{"compound": "P in place of one Ni atom 3.3 Å below the Ni/Si-terminated NiSi(010) surface", "system": "axes b < a < c", "method": "rev-vdW-DF2", "remark": "this method missed its lab check on pure metals", "reaction energy for substituting P for Ni, consuming PH3(g) and releasing 3/2 H2(g) and ferromagnetic Ni(s) [eV]": 2.44, "energy of segregation from the corresponding site 5.0 Å deep to this site (negative if favorable) [eV]": -0.16}
{"compound": "Ag in place of one Si atom 4.4 Å below the Si-terminated C54-TiSi2(111) surface", "system": "axes a < b < c", "method": "BEEF-vdW on rescaled rev-vdW-DF2 geometries", "remark": "the same calculation in rev-vdW-DF2 missed its lab check on pure metals; the clean surface is partly reconstructed", "ΔE_sub (Ag from Ag(s), Si to Si(s)) [eV]": 2.16}
{"compound": "substitutional P atom in the topmost atomic layer of the stepped Mo(321) surface", "method": "rev-vdW-DF2", "remark": "this method missed its lab check on pure metals", "formation energy of substitutional P at the Mo site relative to PH3(g) − 3/2 H2(g) and Mo(s) [eV]": -2.83, "energy of segregation from the corresponding site 4.0 Å deep to this site (negative if favorable) [eV]": -2.66}
{"compound": "O in place of one Cu atom 3.7 Å below the Cu(110) surface", "system": "O relaxes off the site", "method": "r²SCAN+rVV10 on rescaled rev-vdW-DF2 geometries", "remark": "the same calculation in rev-vdW-DF2 missed its lab check on pure metals", "ΔE for host + H2O(g) → host with O replacing one Cu + H2(g) + Cu(s) [eV]": 2.60}
{"compound": "Ta-substituted tetragonal MoSi2(110) (one Mo site, 4.6 Å below the Mo/Si-terminated surface)", "method": "r²SCAN+rVV10 on rescaled rev-vdW-DF2 geometries", "remark": "the same calculation in rev-vdW-DF2 missed its lab check on pure metals", "ΔE_sub (Ta from Ta(s), Mo to Mo(s)) [eV]": 0.49}
{"compound": "single Ag-for-Ti substitution 1.3 Å under the Al-terminated (110) face of γ-phase TiAl", "system": "4-atom cell indexing", "method": "r²SCAN+rVV10 on rescaled rev-vdW-DF2 geometries", "remark": "the same calculation in rev-vdW-DF2 missed its lab check on pure metals; the slab may have a lower magnetic state", "ΔE_sub (Ag from Ag(s), Ti to Ti(s)) [eV]": 0.81, "energy of segregation from the corresponding site 4.2 Å deep to this site (negative if favorable) [eV]": -0.15}
{"compound": "single silicon solute atom on a substitutional site 1.8 Å below the (100) surface of rhodium", "method": "rev-vdW-DF2", "remark": "this method missed its lab check on pure metals", "ΔE_sub (Si from Si(s), Rh to Rh(s)) [eV]": -1.40, "energy of segregation from the corresponding site 3.7 Å deep to this site (negative if favorable) [eV]": -0.31}
{"compound": "Mo at an Ti site in a-TiSi", "system": "site average", "method": "r²SCAN", "remark": "not checked against measurements; a learned potential made the glass", "E_sub with μ_Mo and μ_Ti set to the bulk elements [eV]": 0.80}
{"compound": "one Cl-for-Sc substitution 4.8 Å deep in ScSi(010) with Sc termination", "system": "axes c < a < b, Cl relaxes off the site", "method": "RPBE on rescaled rev-vdW-DF2 geometries", "remark": "the same calculation in rev-vdW-DF2 missed its lab check on pure metals; metastable, as a structure with a displaced host atom lies over 1 eV lower", "reaction energy for substituting Cl for Sc, consuming HCl(g) and yielding ½ H2(g) and Sc(s) [eV]": 4.00}
{"compound": "H in place of one Ru atom 4.3 Å below the Al-terminated RuAl(100) surface", "system": "H sits at the side of the vacancy, whose formation is included", "method": "r²SCAN+rVV10 on rescaled rev-vdW-DF2 geometries", "remark": "the same calculation in rev-vdW-DF2 missed its lab check on pure metals", "substitution energy (H taken from gaseous ½ H2, Ru returned to solid Ru) [eV]": 1.54}
{"compound": "P in place of one Ti atom 5.1 Å below the Si/Ti-terminated TiSi(210) surface", "system": "axes b < c < a, P relaxes off the site", "method": "RPBE on rescaled rev-vdW-DF2 geometries", "remark": "the same calculation in rev-vdW-DF2 missed its lab check on pure metals", "formation energy of substitutional P at the Ti site relative to PH3(g) − 3/2 H2(g) and Ti(s) [eV]": 3.59}
{"compound": "substitutional In at the Al site 4.9 Å below the Al/Sc-terminated Al3Sc(111) surface", "method": "RPBE on rescaled rev-vdW-DF2 geometries", "remark": "the same calculation in rev-vdW-DF2 missed its lab check on pure metals", "formation energy of substitutional In at the Al site relative to InH3(g) − 3/2 H2(g) and Al(s) [eV]": -1.22}
{"compound": "Ge in place of one Si atom in the top plane of the Si-terminated TaSi2(10-12) surface", "method": "BEEF-vdW on rescaled rev-vdW-DF2 geometries", "remark": "the same calculation in rev-vdW-DF2 missed its lab check on pure metals", "ΔE_sub (Ge from Ge(s), Si to Si(s)) [eV]": -0.17, "energy of segregation from the corresponding site 4.2 Å deep to this site (negative if favorable) [eV]": -0.75}
{"compound": "Ru in place of one Ni atom in the top plane of the Ni-terminated δ-Ni2Si(100) surface", "system": "axes b < a < c", "method": "BEEF-vdW on rescaled rev-vdW-DF2 geometries", "remark": "the same calculation in rev-vdW-DF2 missed its lab check on pure metals; the clean slab may be magnetic", "Ru_Ni defect formation energy (μ_Ru from solid Ru, μ_Ni from ferromagnetic bulk Ni) [eV]": 0.67}
{"compound": "substitutional Mg at the Rh site 4.3 Å below the Al/Rh-terminated RhAl(110) surface", "method": "rev-vdW-DF2", "remark": "this method missed its lab check on pure metals", "ΔE_sub (Mg from Mg(s), Rh to Rh(s)) [eV]": 2.70}
{"compound": "Ag substituting for one Si atom at a depth of 4.2 Å in Si-terminated RhSi(011) (MnP structure)", "system": "cell edges b₀ < a₀ < c₀", "method": "BEEF-vdW on rescaled rev-vdW-DF2 geometries", "remark": "the same calculation in rev-vdW-DF2 missed its lab check on pure metals", "ΔE_sub (Ag from Ag(s), Si to Si(s)) [eV]": 3.42}
{"compound": "S_Ir defect 0.8 Å beneath the Si-terminated (011) surface of IrSi", "system": "b < a < c setting, S relaxes off-site", "method": "r²SCAN+rVV10 on rescaled rev-vdW-DF2 geometries", "remark": "the same calculation in rev-vdW-DF2 missed its lab check on pure metals", "ΔE for host + H2S(g) → host with S replacing one Ir + H2(g) + Ir(s) [eV]": 0.52}
{"compound": "B_Nb defect 3.3 Å beneath the Si-terminated (10-12) surface of NbSi2", "system": "optimized geometry has B off its nominal site", "method": "BEEF-vdW on rescaled rev-vdW-DF2 geometries", "remark": "the same calculation in rev-vdW-DF2 missed its lab check on pure metals; metastable, as the impurity lies lower away from the site", "formation energy of substitutional B at the Nb site relative to BH3(g) − 3/2 H2(g) and Nb(s) [eV]": 3.08}
{"compound": "Ru at an Ta site in a-Ta50N32O18", "system": "site average", "method": "PBEsol on r²SCAN geometries", "remark": "not checked against measurements; a learned potential made the glass", "E_sub with μ_Ru and μ_Ta set to the bulk elements [eV]": 1.17}
{"compound": "P_Ni defect 1.4 Å beneath the Al-terminated (100) surface of NiAl", "method": "r²SCAN+rVV10 on rescaled rev-vdW-DF2 geometries", "remark": "the same calculation in rev-vdW-DF2 missed its lab check on pure metals; the clean slab may be magnetic; metastable, as the impurity lies over 1 eV lower away from the site", "reaction energy for substituting P for Ni, consuming PH3(g) and releasing 3/2 H2(g) and ferromagnetic Ni(s) [eV]": 1.90}
{"compound": "Na at an Ta site in a-TaC", "system": "site average", "method": "RPBE on r²SCAN geometries", "remark": "not checked against measurements; a learned potential made the glass", "E_sub with μ_Na and μ_Ta set to the bulk elements [eV]": 2.61}
{"compound": "one W-for-Si substitution 3.1 Å deep in PtSi(011) with Si termination", "system": "b < a < c setting, W relaxes off-site", "method": "BEEF-vdW on rescaled rev-vdW-DF2 geometries", "remark": "the same calculation in rev-vdW-DF2 missed its lab check on pure metals; a host atom moved far off its site", "ΔE_sub (W from W(s), Si to Si(s)) [eV]": 2.72, "energy of segregation from the corresponding site 5.1 Å deep to this site (negative if favorable) [eV]": -0.81}
{"compound": "Ta_Ni defect 0.7 Å beneath the Si-terminated (111) surface of NiSi2", "method": "BEEF-vdW on rescaled rev-vdW-DF2 geometries", "remark": "the same calculation in rev-vdW-DF2 missed its lab check on pure metals", "Ta_Ni defect formation energy (μ_Ta from solid Ta, μ_Ni from ferromagnetic bulk Ni) [eV]": 1.69}
{"compound": "Zr at an Ta site in a-Ta36Si14N50", "system": "site average", "method": "r²SCAN", "remark": "not checked against measurements; a learned potential made the glass; only 1 site gave a value", "E_sub with μ_Zr and μ_Ta set to the bulk elements [eV]": -0.72}
{"compound": "Hf at an Ru site in a-Ru50Ta50", "system": "site average", "method": "r²SCAN", "remark": "not checked against measurements; a learned potential made the glass; only 2 sites gave a value", "E_sub with μ_Hf and μ_Ru set to the bulk elements [eV]": 0.54}
{"compound": "single molybdenum solute atom on a substitutional site 2.4 Å below the (111) surface of aluminum", "method": "r²SCAN+rVV10 on rescaled rev-vdW-DF2 geometries", "remark": "the same calculation in rev-vdW-DF2 missed its lab check on pure metals", "ΔE_sub (Mo from Mo(s), Al to Al(s)) [eV]": -0.61, "energy of segregation from the corresponding site 4.7 Å deep to this site (negative if favorable) [eV]": 0.39}
{"compound": "substitutional O at the Ir site 0.3 Å below the Al/Ir-terminated IrAl(110) surface", "system": "optimized geometry has O off its nominal site", "method": "r²SCAN+rVV10 on rescaled rev-vdW-DF2 geometries", "remark": "the same calculation in rev-vdW-DF2 missed its lab check on pure metals; metastable, as the impurity lies lower away from the site", "ΔE for host + H2O(g) → host with O replacing one Ir + H2(g) + Ir(s) [eV]": 1.48, "energy of segregation from the corresponding site 4.4 Å deep to this site (negative if favorable) [eV]": -1.10}
{"compound": "F_Ti defect 1.3 Å beneath the Al-terminated (110) surface of Al3Ti", "system": "optimized geometry has F off its nominal site", "method": "RPBE on rescaled rev-vdW-DF2 geometries", "remark": "the same calculation in rev-vdW-DF2 missed its lab check on pure metals; metastable, as the impurity lies lower away from the site", "reaction energy for substituting F for Ti, consuming HF(g) and yielding ½ H2(g) and Ti(s) [eV]": 1.29, "energy of segregation from the corresponding site 4.0 Å deep to this site (negative if favorable) [eV]": -0.66}
{"compound": "Re at an Ru site in a-Ru50Ta50", "system": "site average", "method": "r²SCAN", "remark": "not checked against measurements; a learned potential made the glass; only 2 sites gave a value", "E_sub with μ_Re and μ_Ru set to the bulk elements [eV]": 0.39}
{"compound": "single silver solute atom on a substitutional site 1.5 Å below the (100) surface of tungsten", "method": "BEEF-vdW on rescaled rev-vdW-DF2 geometries", "remark": "the same calculation in rev-vdW-DF2 missed its lab check on pure metals", "ΔE_sub (Ag from Ag(s), W to W(s)) [eV]": 2.01, "energy of segregation from the corresponding site 4.6 Å deep to this site (negative if favorable) [eV]": -0.76}
{"compound": "Al at an Hf site in a-Hf41Si11N48", "system": "site average", "method": "r²SCAN", "remark": "not checked against measurements; a learned potential made the glass", "E_sub with μ_Al and μ_Hf set to the bulk elements [eV]": 1.81}
{"compound": "Ir at an Ru site in a-Ru37Ta37N26", "system": "site average", "method": "PBEsol on r²SCAN geometries", "remark": "not checked against measurements; a learned potential made the glass; only 2 sites gave a value", "E_sub with μ_Ir and μ_Ru set to the bulk elements [eV]": -0.39}